DFT results

According to mBJ, La at the Zr position (La_Zr) in monoclinic ZrO2 (P2_1/c, No. 14) (on 1 of 8 sublattice sites) has a net spin magnetic moment per cell of 1 Bohr magnetons and a highest spin moment of any atom of 0.435 Bohr magnetons. At the r²SCAN level, AlIn2BN4 (Cm, No. 8) shows a computed energy band gap of 0.9 eV.